crystal, system, theory, remark, result
N dangling bond (backed by two Si) with added F near the interface of Si3N4 on the polar faces of GaN, "Si3N4/GaN interface #1 (Ga-polar, (0001)), 5.4 Å on the amorphous Si3N4 side", hybrid DFT (HSE06), one site in one model; the passivant doesn't stay bonded at the defect; the defect moves or rebonds away from this site; this method missed its lab check, isotropic N-14 hyperfine coupling of the atom with the most spin (charge state -1) 25.1 MHz
N_O point defect close to the interface of amorphous Al2O3 on amorphous InGa3Zn2O8, "interface 1, depth 0.2 Å into a-InGa3Zn2O8, CN(Al) = 1, CN(Ga) = 1, CN(Zn) = 1", hybrid DFT (HSE06), one site in one model; this method missed its lab check, isotropic N-14 hyperfine coupling of the atom with the most spin (charge state +4) 18.6 MHz
an Al vacancy near the interface of pseudomorphic Al0.5Ga0.5N on GaN(0001), "6.0 Å into the Al0.5Ga0.5N from interface 2, the N face, (000-1), of GaN against Al0.5Ga0.5N, at a site bonded to 4 N", hybrid DFT (HSE06), one site in one model; the defect moves or rebonds away from this site; this method missed its lab check, isotropic N-14 hyperfine coupling of the atom with the most spin (charge state +2) 53.4 MHz
Ga vacancy near the interface of SiO2 on polar Al0.25Ga0.75N, "0.8 Å into the Al0.25Ga0.75N from interface 1, the metal face, (0001), of Al0.25Ga0.75N against SiO2, at a site bonded to 3 N + 1 O", hybrid DFT (HSE06), one site in one model; this method missed its lab check, isotropic N-14 hyperfine coupling of the atom with the most spin (charge state +1) 27.7 MHz
nitrogen substituting for oxygen together with added hydrogen near the amorphous Al2O3/amorphous In3GaZn2O8 interface, 0.1 Å from interface 1 on the amorphous In3GaZn2O8 side, hybrid DFT (HSE06), one site in one model; this method missed its lab check, isotropic N-14 hyperfine coupling of the atom with the most spin (charge state +1) 34.5 MHz
S vacancy with added N near the interface of amorphous Al2O3 on monolayer MoS2, "1.5 Å inside the MoS2 monolayer, measured from interface 1", HSE06+D3(BJ), one site in one model; this method missed its lab check, isotropic N-14 hyperfine coupling of the atom with the most spin (charge state 0) 35.6 MHz
an N dangling bond (backed by two Ga and one Al) with added F near the interface of Si3N4 on the polar faces of Al0.25Ga0.75N, "1.1 Å into the Al0.25Ga0.75N from interface 2, the N face, (000-1), of Al0.25Ga0.75N against Si3N4", hybrid DFT (HSE06), one site in one model; this method missed its lab check, isotropic N-14 hyperfine coupling of the atom with the most spin (charge state +3) 33.3 MHz
an O vacancy with added N near the interface of monoclinic HfO2(001) on amorphous SiO2, 0.7 Å into the monoclinic HfO2 from interface 1, hybrid DFT (HSE06), one site in one model; the defect moves or rebonds away from this site; this method missed its lab check, isotropic N-14 hyperfine coupling of the atom with the most spin (charge state +4) 39.7 MHz
Si dangling bond (backed by three C) with N in place of the Si near the interface of SiO2 on the polar faces of 4H-SiC (model 3), "0.7 Å deep in 4H-SiC, interface 1, Si-face (0001) 4H-SiC/SiO2", hybrid DFT (HSE06), one site in one model; this method missed its lab check, isotropic N-14 hyperfine coupling of the atom with the most spin (charge state +1) 45.2 MHz
nitrogen substituting for oxygen together with added hydrogen near the amorphous HfO2/amorphous In3GaZn2O8 interface, 2.6 Å from interface 1 on the amorphous In3GaZn2O8 side, hybrid DFT (HSE06), one site in one model; the passivant doesn't stay bonded at the defect; this method missed its lab check, isotropic N-14 hyperfine coupling of the atom with the most spin (charge state +1) 27.0 MHz
"O vacancy next to 2 substitutional N on 2 neighboring O sites, near the interface of amorphous ZrO2 on amorphous Al2O3", 0.1 Å from interface 1 on the amorphous Al2O3 side, hybrid DFT (HSE06), one site in one model; involves a charge at which two N have bonded as N2 or its anion; this method missed its lab check, isotropic N-14 hyperfine coupling of the atom with the most spin (charge state +3) 22.8 MHz
V_Ga near the HfO2/GaN(0001) interface, "6.1-Å depth in GaN relative to interface 1, (0001) (Ga-polar) GaN face adjoining HfO2, bonded to 4 N atoms", hybrid DFT (HSE06), one site in one model; the defect moves or rebonds away from this site; this method missed its lab check, isotropic N-14 hyperfine coupling of the atom with the most spin (charge state +2) 66.8 MHz
dangling-bond center Ga2Al≡N• with added F near the interface of Al2O3-capped Al0.25Ga0.75N(0001), "1.3 Å inside Al0.25Ga0.75N from interface 2, Al2O3/Al0.25Ga0.75N on the (000-1) N face", hybrid DFT (HSE06), one site in one model; the passivant doesn't stay bonded at the defect; the defect moves or rebonds away from this site; this method missed its lab check, isotropic N-14 hyperfine coupling of the atom with the most spin (charge state -1) 31.2 MHz
V_O with added N near the a-HfO2/a-Al2O3 interface, 0.1 Å from interface 1 on the amorphous Al2O3 side, hybrid DFT (HSE06), one site in one model; its depth differs with its charge; this method missed its lab check, isotropic N-14 hyperfine coupling of the atom with the most spin (charge state +2) 29.6 MHz